- Hf₄GaO₈ in #216: LDA (remark: doubtful: it includes the strain energy of another functional's geometry) formation energy -3.23 eV per atom
- Au₃AsSe₃ in #161: r2SCAN formation energy -0.09 eV per atom
- Y₃PdLi₂ in #123: PBEsol formation energy -0.20 eV per atom
- Ba2Cu4Sn3Bi in P-4m2: PET-OMat-S (machine-learned potential) formation energy -0.32 eV per atom
- Ga₃As₂Se in #164: LDA (remark: doubtful: it includes the strain energy of another functional's geometry) formation energy -0.18 eV per atom
- InSeCl in #59: LDA (remark: doubtful: it includes the strain energy of another functional's geometry) formation energy -0.82 eV per atom
- CdZn₃S₂Se₂ in #25: r2SCAN formation energy -0.87 eV per atom
- Nb₆MoRu in #47: MACE-MPA-0 (machine-learned potential) formation energy -0.15 eV per atom
- CSe₂ in #194: LDA formation energy 1.53 eV per atom
- Mg2RhCuO6 in R3: RPA@r2SCAN formation energy -1.44 eV per atom
- PbSe₂ in #62: r2SCAN formation energy -0.34 eV per atom
- W₃GeSi₅ in #107: r2SCAN formation energy -0.22 eV per atom
- Ag3Sn2Sb in P4/mmm: PET-OMat-S (machine-learned potential) formation energy 0.09 eV per atom
- C₈H₅ClN₄ in #2: LDA (remark: doubtful: it includes the strain energy of another functional's geometry) formation energy -0.08 eV per atom
- C₆Br₃F₃ in #15: mBEEF (remark: doubtful: it includes the strain energy of another functional's geometry) formation energy -0.47 eV per atom
- HgCd4S5 in I-4: HSE06 formation energy -0.64 eV per atom
- Mn₃NiAl₄ in #47: PBEsol formation energy -0.34 eV per atom
- SrRh6Sn3Bi in P-6m2: r2SCAN formation energy -0.42 eV per atom
- PbCdSn₂Te₄ in #139: r2SCAN formation energy -0.35 eV per atom
- Ti5Pt3 in P-4m2: RPA@r2SCAN formation energy -0.79 eV per atom
- MgHg₄STe₄ in #44: PBEsol+D3(BJ) (remark: doubtful: it includes the strain energy of another functional's geometry) formation energy -0.25 eV per atom
- La₂PbTiO₆ in #146: HSE06 formation energy -2.95 eV per atom
- Y₄PdAu₂Zn in #166: PBEsol formation energy -0.74 eV per atom
- Fe₅Pt₃ in #123: SevenNet-l3i5 (machine-learned potential) formation energy -0.21 eV per atom